First-principles data

Formula; Symmetry; Method; Remark; Result
CuNi4Lu; P-6m2, no. 187; GGA-PBE; -; "largest local moment 0.17 Bohr magnetons; saturation magnetization 0.09 T; magnitude of the spin polarisation P at the Fermi energy 33 %; magnetic energy difference ΔE = E_other − EFM (lowest-energy other order) 0.0 meV per magnetic atom"
Sr4FeO5; Pmmm; r2SCAN+U+rVV10; -; "largest local moment 3.30 Bohr magnetons; saturation magnetization 0.00 T; magnetic energy difference ΔE = E_other − EFM (lowest-energy other order) -119 meV per magnetic atom"
GaBeAc; P63/mmc, no. 194; r²SCAN; -; "largest local moment 0.08 Bohr magnetons; saturation magnetization 0.06 T; magnitude of the spin polarisation P at the Fermi energy 36 %; magnetic energy difference ΔE = E_other − EFM (lowest-energy other order) 25 meV per magnetic atom"
BaRuCl6; R-3m; r2SCAN+rVV10; -; "largest local moment 1.28 Bohr magnetons; saturation magnetization 0.00 T; magnetic energy difference ΔE = E_other − EFM (lowest-energy other order) -16 meV per magnetic atom"
Fe4Cu3LiO12; Im-3, no. 204; r2SCAN+U; -; "largest local moment 3.76 Bohr magnetons; saturation magnetization 1.09 T; magnitude of the spin polarisation P at the Fermi energy 95 %; magnetic energy difference ΔE = E_other − EFM (lowest-energy other order) 56 meV per magnetic atom"
GdMoO3; Pnma; r²SCAN; -; "largest local moment 6.83 Bohr magnetons; saturation magnetization 0.00 T"
CoMgLa2O6; P21/c, no. 14; r2SCAN+U; -; "largest local moment 0.97 Bohr magnetons; saturation magnetization 0.00 T; magnetic energy difference ΔE = E_other − EFM (lowest-energy other order) -1 meV per magnetic atom"
Fe6LiGe4; R-3m, no. 166; r²SCAN; -; "largest local moment 2.58 Bohr magnetons; saturation magnetization 0.00 T; magnitude of the spin polarisation P at the Fermi energy 0.0 %; magnetic energy difference ΔE = E_other − EFM (lowest-energy other order) -30 meV per magnetic atom"
Ni8Co8Ti6Si7; Fm-3m, no. 225; r²SCAN; -; "largest local moment 0.77 Bohr magnetons; saturation magnetization 0.00 T; magnitude of the spin polarisation P at the Fermi energy 0.0 %; magnetic energy difference ΔE = E_other − EFM (lowest-energy other order) -11 meV per magnetic atom"
Be5Ni3Mn4; P-6m2, no. 187; r²SCAN; -; "largest local moment 3.62 Bohr magnetons; saturation magnetization 0.00 T; magnitude of the spin polarisation P at the Fermi energy 0.0 %; magnetic energy difference ΔE = E_other − EFM (lowest-energy other order) -93 meV per magnetic atom"
MoMnB2; Pmc21; r²SCAN; -; "largest local moment 2.67 Bohr magnetons; saturation magnetization 0.80 T; magnitude of the spin polarisation P at the Fermi energy 3 %; magnetic energy difference ΔE = E_other − EFM (lowest-energy other order) 31.8 meV per magnetic atom"
Fe2NaRbO4; C2221, no. 20; GGA-PBE; -; "largest local moment 3.19 Bohr magnetons; saturation magnetization 0.00 T; magnetic energy difference ΔE = E_other − EFM (lowest-energy other order) -650 meV per magnetic atom"
Na3CuFe2O6; C2/m; r2SCAN+U; the magnetic order is undecided; "largest local moment 3.86 Bohr magnetons; saturation magnetization 0.00 T; magnitude of the spin polarisation P at the Fermi energy 0.0 %; magnetic energy difference ΔE = E_other − EFM (lowest-energy other order) -1 meV per magnetic atom"
Co2Sr3Te2O12; P1, no. 1; r2SCAN+rVV10; -; "largest local moment 2.84 Bohr magnetons; saturation magnetization 0.00 T; magnetic energy difference ΔE = E_other − EFM (lowest-energy other order) -80 meV per magnetic atom"
MoOsLiO6; P-421m, no. 113; r²SCAN; -; "largest local moment 1.07 Bohr magnetons; saturation magnetization 0.00 T; magnetic energy difference ΔE = E_other − EFM (lowest-energy other order) -160.9 meV per magnetic atom"
Ni6MnGe6; P6/mmm, no. 191; r²SCAN; -; "largest local moment 3.80 Bohr magnetons; saturation magnetization 0.00 T; magnitude of the spin polarisation P at the Fermi energy 0.0 %; magnetic energy difference ΔE = E_other − EFM (lowest-energy other order) -68.5 meV per magnetic atom"